## F in place of one Ru atom 4.2 Å below the Ru/Si-terminated CsCl-type RuSi(110) surface, F relaxes off the site
rev-vdW-DF2 results
height of the fluorine atom over the uppermost atoms of the pristine surface: -3.47 angstrom
F displacement from the ideal lattice site: 0.86 angstrom
distance from the fluorine atom to its nearest silicon neighbor: 1.83 angstrom
atoms-in-molecules (AIM) charge of fluorine: -0.90 e
maximum host-atom displacement: 0.24 angstrom

## monoclinic β-Ga2O3 (C2/m) with 8.33% of the Ga atoms replaced by Si (3.2×10²¹ cm⁻³), r2SCAN cell dimensions of the dopant-free crystal, periodic neutral dopants on 4-coordinate sites with O ligands, spin-orbit effects excluded
r²SCAN results
remark: not checked against measurements
Fermi energy EF above the conduction-band minimum (CBM): 1.851 eV

## a bilayer of WSSe (S-W-Se from the bottom) in AbA CaC stacking, sites lettered from the bottom, anions in capitals
r2SCAN+rVV10 results
remark: not checked against measurements
total energy referenced to the AbA BcB-stacked structure: 5.41 meV per unit cell
change in electrostatic potential from the bottom vacuum to the top vacuum: 1415.6 mV
interlayer charge transfer (electrons moved from the lower to the upper layer): 0.59 ×10¹² cm⁻²

## gaseous MoCl5(PMe3)
ωB97M-V//PBE0-D3(BJ) results
ground-spin-state multiplicity: 2

## clean Ru(0001), ordered monolayer of the alcohol C8H18O (R-OH → RO* + ½ H2, R = octyl)
BEEF-vdW on rev-vdW-DF2 geometries results
remark: this kind of calculation missed its lab check
surface coverage that minimizes the energy per molecule (out of 3.97, 4.54 and 5.29): 3.97 molecules/nm²

## gallium oxide Ga2O3 (C2/m), cleavage fracture on (100) planes, β-gallia structure, a > c > b, β = 104°, cleavage between two adjacent oxygen planes separated by 1.83 Å
r²SCAN results
areal density of broken bonds: 11.3 per nm²
longitudinal modulus along the plane normal: 241 GPa

## gaseous RhF2, name: rhodium difluoride
ωB97M-V//ωB97X-D3(BJ) results
ΔE for cation relaxation from the neutral equilibrium structure: -0.31 eV
energy of the optimised anion relative to the vertically formed anion: -0.15 eV

## post-reaction complex of the abstraction AlH(CH3)2 + NH2 → Al(CH3)2 + NH3 in the gas phase, spin doublet
PW6B95-D3(BJ)//ωB97X-D3(BJ) results
remark: not checked against measurements
ΔH_298 with respect to the isolated reactants: -175.9 kJ/mol

## zinc-blende InP (F-43m), interstitial B, in the lowest form on its migration path
r²SCAN results
remark: a rival form or path lies close; this method missed its lab check
minimum eigenvalue of the elastic dipole tensor P(q = +1), electron chemical potential at the VBM (positive for a defect that expands the host): 6.9 eV
intermediate principal component of the defect elastic dipole in charge state +1, Fermi energy at the valence-band maximum, positive for a defect that expands the host: 6.9 eV
highest elastic dipole principal value for the defect with charge +1, Fermi level at the top of the valence band (expansion positive): 12.6 eV

## sinoite (Si2N2O), V_O, charge +1, spin 1/2, about Cs symmetry, nucleus: N with 3 Si at 1.69 to 1.75 Å, 1.69 Å from the atom with the most spin, mean of 2 alike, the higher in isotropic coupling's size of 2 such
HSE06 results
remark: this charge is never the stable one
¹⁴N isotropic hyperfine coupling constant: 13.0 MHz
b(¹⁴N) in A∥ = a + 2b: 2.80 MHz
e²Qq/h (¹⁴N): -1.96 MHz
η: 0.42
net spin within the atom's Voronoi cell: 0.054 electrons
local s-channel spin population (PAW-sphere projection): 0.005 electrons

## rhombohedral YOF (R-3m), Cu_i
HSE06 results
remark: a lower state may be missing; less sure for a partly filled d or f shell; the host's gap may be too narrow; this method missed its lab check
(2+/+) defect level above the top of the valence band: 1.70 eV
(2+/+) defect level below the bottom of the conduction band: 4.93 eV
(+/-) defect level above the top of the valence band: 5.49 eV
(+/-) defect level below the bottom of the conduction band: 1.14 eV

## polar orthorhombic (Pca2_1) ZrO2, La on 6.25% of cation sites, Ce on 3.12% of cation sites, compensating O vacancies on 1.56% of O sites, fully relaxed, one Zr29La2CeO63 SQS, uniform switching through the tetragonal P4_2/nmc structure
PBEsol results
remark: the same calculation in r2SCAN+rVV10 missed its lab check; real films switch at far lower fields
intrinsic coercive field for forward switching, from the steepest slope of the energy path: 6.9 MV/cm
theoretical intrinsic coercivity from the steepest slope of the polarization-reversal path, backward: 4.8 MV/cm

## reaction Zn(iPr-amd)* → Zn* + iPr-amd* on Co(0001), iPr-amd: N,N'-diisopropylacetamidinate
harmonic transition-state theory on optB88-vdW//rev-vdW-DF2 results
remark: the same calculation in rev-vdW-DF2 missed its lab check on barriers
log10(k1/s⁻¹), forward step, T = 200 °C: 7.6
log10(k1/s⁻¹), forward step, T = 300 °C: 8.4
log10(k1/s⁻¹), forward step, T = 400 °C: 8.9
log10 of the reverse rate constant in s⁻¹ at 300 °C, per site at unit coverages: 6.1

## wurtzite AlN, H_i-N_i complex, charge 0, C1 symmetry, atom: the defect's H, with 1 N as neighbours
r²SCAN results
H···N distance to the nearest acceptor that the N–H bond points toward: 2.14 angstrom
N···N separation in the N–H···N contact with the nearest acceptor that the bond faces: 3.02 angstrom
∠N–H···N (nearest acceptor faced by N–H): 143 °

## CCHCHCHCHC* dissociation into CHCHCHCHC* and C* on Ir(111)
RPBE//rev-vdW-DF2 results
remark: not checked against measurements
ΔEr (each adsorbed species calculated separately): 0.15 eV

## indium gallium zinc oxide InGaZnO4 (P2/m), W_In-V_In complex, cation-ordered structure, lowest-energy configuration for each charge state
HSE06 results
remark: not checked against measurements
P_min (q = 0), lowest principal value of the elastic dipole tensor Pij (P > 0 for expansion): -6.8 eV
median of the three elastic dipole tensor eigenvalues for the defect with charge 0 (positive when the crystal tends to expand): -3.7 eV
maximum eigenvalue of the elastic dipole tensor Pij for q = 0 (positive = expansive): 6.6 eV

## gaseous CoF2⁺, quintet, cation of: cobalt difluoride
ωB97X-D3(BJ) results
centre-to-ligand Co–F distance: 1.662 angstrom
∠F–Co–F: 178 °

## Li2IrIn (F-43m)
TASK results
remark: not checked against measurements
AFS (sum of spin-up and spin-down): 25.8 Å⁻²
Fermi velocity averaged over the Fermi surface: 9.52 ×10⁵ m/s
g(EF), electronic density of states per atom at the Fermi level: 0.267 states/(eV atom)

## a 5-layer stack of WS2 in AbA BcB AbA BcB AbA stacking, sites lettered from the bottom, anions in capitals
rev-vdW-DF2 with spin-orbit coupling results
remark: not checked against measurements
Ev(Γ) vs. top-surface vacuum level: -5.317 eV
fraction of the VBM probability density in layer 1 from the bottom: 6 %
fraction of the VBM probability density in layer 2 from the bottom: 27 %
fraction of the VBM probability density in layer 3 from the bottom: 35 %
fraction of the VBM probability density in layer 4 from the bottom: 27 %
fraction of the VBM probability density in layer 5 from the bottom: 6 %

## CHF3 adsorbed on Mo(110), with half a layer of O in threefold hollows (2×1), coverage 0.89 per nm², intact
r2SCAN+rVV10 results
net atoms-in-molecules (Bader) charge on the adsorbate: -0.03 e
Φ(with adsorbate) − Φ(without adsorbate): -0.08 eV

## gaseous AlMe(OH), name: hydroxo(methyl)aluminium
binary-encounter-Bethe (BEB) theory on Hartree-Fock orbitals with an ωB97M-V threshold results
remark: not checked against measurements
⟨σ_ion v⟩ for Maxwellian electrons at kT_e = 2 eV: 5.8e-16 m³/s
⟨σ_ion v⟩ for Maxwellian electrons at kT_e = 3 eV: 3e-15 m³/s
⟨σ_ion v⟩ for Maxwellian electrons at kT_e = 5 eV: 1.5e-14 m³/s
⟨σ_ion v⟩ for Maxwellian electrons at kT_e = 10 eV: 6.3e-14 m³/s

## the gas-phase reaction Al(C2H5)2(CH3) → Al(C2H5)(CH2)(CH3) + CH3
PBE0-D3(BJ) results
remark: not checked against measurements
ΔrH(298 K): 336.5 kJ/mol
reaction entropy at 298 K and 1 bar: 167 J/(mol K)

## thin-film Al0.67Sc0.33N(0001) capacitor (wurtzite phase, SrO-terminated SrIrO3(001) electrodes, short-circuited), 8 cation planes thick, ordered alloy with zigzag chains of the rarer cation, cubic perovskite SrIrO3 strained to fit the film, single domain, polarity named as it started, at the interface that the polarization points away from
r2SCAN+rVV10 results
remark: not checked against measurements; the electrode is strained by up to 5.1%; the film didn't stay uniform, so its phase and any polarization are only the starting ones; an electrode reconstructed; an interface reacted; the film reconstructed here
density of atomic contacts across the interface between film-side Sc and electrode-side Sr: 10.9 per nm²
d_min(Sc_film–Sr_electrode): 3.46 angstrom
average length of interfacial contacts between Sc atoms of the film and Sr atoms of the electrode: 3.74 angstrom

## first transition state in the aqueous oxidation of the Si-H bond of Si(OH)2F-H by peracetic acid, 3 further explicit waters, etchant at 1 mol/L, multistep oxidation; at this point: Si-O forms and H transfer
ωB97M-V/SMD//B3LYP-D4 results
WBI of the Si–H bond to the leaving group: 0.81
IAO charge on the central Si atom: 1.70 e
IAO atomic charge on the departing H atom: -0.24 e
Wiberg index of the developing Si···O bond: 0.28

## the 180° domain wall on (010) in polar orthorhombic (Pca21) HfO2, with the tetragonal pattern reversed and the polar layers shifted by half a cell, strained across the polar axis by 0% along a and +3% along b
LDA on r2SCAN+rVV10 geometries results
remark: not checked against measurements; the cell's two walls differ
EDW: 380.1 mJ/m²
rigid-wall hopping barrier for one step, O staying in its cation tetrahedron: 359.0 mJ/m²

## bare (001) surface of the monoclinic polymorph of WO3, ordered monolayer of the alcohol C4H10O (R-OH → RO* + H*, R = butyl, H* on a surface anion)
optB88-vdW on rev-vdW-DF2 geometries results
remark: this kind of calculation missed its lab check; at one density or more, protons moved, so the layer isn't quite the equation's product
most favorable packing density by energy per molecule (1.84 or 3.69): 3.69 molecules/nm²

## the gas-phase dissociative ionization e⁻ + CoHCl2 → CoCl2⁺ + H + 2 e⁻
r2SCAN-D4//ωB97X-D3(BJ) results
remark: not checked against measurements
0 K thermochemical limit for the reaction: 11.53 eV

## oxygen vacancy near the a-Al2O3/a-In3GaZn2O8 interface, distance to interface 2 = 1.4 Å, in a-Al2O3, Al coordination number 3
TASK results
remark: one site in one model; shallow levels aren't counted; a nearby site is lower; a lower state of another sort isn't counted; includes a wider rearrangement of the stack; a lower structure may be missing
stable charge state at the VBM of amorphous In3GaZn2O8: 2 e
thermodynamically stable charge state for EF at the a-In3GaZn2O8 CBM: 0.00 e

## MoO2Br2···HOSiH2OSiH2OH reactant complex on the gas-phase reaction path to MoO(OSiH2OSiH2OH)(OH)Br2, singlet; path: proton relay through the neighboring OH; second reactant: a molecular model of a pair of neighbouring silanols; surface modeled: silica
r2SCAN-D4//ωB97X-D3(BJ) results
remark: not checked against measurements
ΔH_298 with respect to the isolated reactants: -46.3 kJ/mol

## rutile SnO2, Cd_Sn, optimal growth conditions for doping, Cd at -1.52 eV and Sn at -3.41 eV on a chemical-potential scale where the pure elements are 0
r2SCAN with HSE06 band edges results
remark: not checked against measurements
energy of formation for net charge 0 with the electron chemical potential at the VBM: 4.01 eV
energy of formation for net charge -1 with the electron chemical potential at the VBM: 5.33 eV
energy of formation for net charge -2 with the electron chemical potential at the VBM: 7.12 eV
formation energy with the Fermi level at midgap: 3.91 eV

## (111) facet of Al3Sc, Al/Sc-terminated, with adsorbed Al atoms, 1.16 nm² of surface per periodic cell
RPBE//rev-vdW-DF2 results
remark: not checked against measurements; lies above a mixture of thinner and denser layers in rev-vdW-DF2
ΔEf per adsorbate at 3.4 nm^-2 vs. Al(s), mean: 0.20 eV
ΔEf per adsorbate at 5.2 nm^-2 vs. Al(s), mean: 0.13 eV
ΔEf per adsorbate at 6.9 nm^-2 vs. Al(s), mean: 0.08 eV
ΔEf per adsorbate at 8.6 nm^-2 vs. Al(s), mean: 0.01 eV
ΔEf per adsorbate at 10.3 nm^-2 vs. Al(s), mean: 0.01 eV
ΔEf per adsorbate at 12.1 nm^-2 vs. Al(s), mean: -0.01 eV

## slab model of the orthorhombic Pbcn Hf0.5Zr0.5O2 (001) surface (free-standing, 2 cation layers), 5.0 x 5.7 x 5.2 Å reference cell for hkl, interleaved Hf and Zr planes, uncovered surfaces
r2SCAN+rVV10 results
remark: this method missed its lab check; the film left that phase as it relaxed, and what it became depends on the search
bulk-referenced out-of-plane strain between cation planes 1 and 2 (labeled from the surface, two-face average): 5.5 %